Calculated properties

| Crystal | Case | Functional | Remark | Result |
|---|---|---|---|---|
| thermal ALD of RuAl on Al-terminated RuAl(100) from Ru(C6H6)(chd), then AlH(CH3)2 | doses: 10 Pa for 2 s then 100 Pa for 10 s, with 5 s purges, chd: 1,3-cyclohexadiene | a mean-field microkinetic model on RPBE//rev-vdW-DF2 (worse than guessing on published processes) | this model missed its lab check; growth from the precursor alone may be false; the model has no sink for the precursor's carbon, so any that stays limits growth; the cycles deposit an excess of the co-reactant's metal; the co-reactant alone keeps depositing its own metal | net areal density of Al atoms added per cycle at 300 °C 6.5 atoms/nm²; net areal density of Ru atoms added per cycle at 300 °C 0.00 atoms/nm²; net areal density of Al atoms added per cycle at 400 °C 430 atoms/nm²; net areal density of Ru atoms added per cycle at 400 °C 0.00 atoms/nm² |
| thermal ALD of Al3Sc on Al/Sc-terminated Al3Sc(111) using ScCl3, AlI3 and H2 in sequence | doses: 10 Pa for 2 s then 100 Pa for 10 s then 100 Pa for 10 s, with 5 s purges | a mean-field microkinetic model on RPBE//rev-vdW-DF2 (worse than guessing on published processes) | this model missed its lab check; no growth of Al3Sc; that may be false, as this functional puts deposition too far uphill | net areal density of Al atoms added per cycle at 100 °C -0.12 atoms/nm²; net areal density of Sc atoms added per cycle at 100 °C -0.038 atoms/nm²; net areal density of Al atoms added per cycle at 200 °C -0.16 atoms/nm²; net areal density of Sc atoms added per cycle at 200 °C -0.052 atoms/nm² |
| thermal ALD of TiAl on Al-terminated γ-TiAl(110) from Ti(N(CH3)2)3Cp, then Al(CH3)3, then H2 | doses: 10 Pa for 2 s then 100 Pa for 10 s then 100 Pa for 10 s, with 5 s purges | a mean-field microkinetic model on optB88-vdW//rev-vdW-DF2 (worse than guessing on published processes) | this model missed its lab check; the model has no sink for the precursor's carbon, so any that stays limits growth; no growth of TiAl, with solid TiC favoured; that may be false, as this functional puts deposition too far uphill | net areal density of Al atoms added per cycle at 200 °C 0.00 atoms/nm²; net areal density of Ti atoms added per cycle at 200 °C 0.00 atoms/nm² |
| thermal ALD of Al3Ta on Al-terminated Al3Ta(110) from TaBr5, then Al(CH3)3, then H2 | doses: 10 Pa for 2 s then 100 Pa for 10 s then 100 Pa for 10 s, with 5 s purges | a mean-field microkinetic model on rev-vdW-DF2 (worse than guessing on published processes) | this model missed its lab check; saturation is unsure, as dense layers rebuild the surface; no growth of Al3Ta, with solid TaC favoured; that may be false, as this functional puts deposition too far uphill; a gap in growth may be false, as a full layer can jam in the model | net areal density of Al atoms added per cycle at 200 °C 0.00 atoms/nm²; net areal density of Ta atoms added per cycle at 200 °C 0.00 atoms/nm² |